{"formula": "Mo3Co2N", "sg": "P4132", "case": "neutral N vacancy, 24-atom cell, from the pure elements", "xc": "DFT (PBEsol)", "ΔE_f [eV]": 2.27}